Crystal; Space group; Case; Method; Calculated bandgap [eV]
AlCdCuHgSe4; I-4; -; HSE06; 1.21
As2MgScZn; P3m1; -; PBEsol; 0.00
Br5Na2Tl3; -; (100) surface slab, ~13 Å thick, indexed on the ordered crystal's axes, outermost Tl replaced by Cs; HSE12+SOC; 4.04
MnCo3; I4/mmm; -; HSE06; 0.00
Be2SnPbPAs3; P1; -; HSE06; 0.61
Al3Ni2Pd; P4/mmm; -; HSE06; 0.00
IrMo; -; (110) surface slab, t_film ≈ 10 Å, surface ∥ parent {100}_cubic, outermost Ir → Rh; HSE06; 0.00
AlCoTi(10-10); P-62m; d_slab = 8.0 Å; PBEsol; 0.00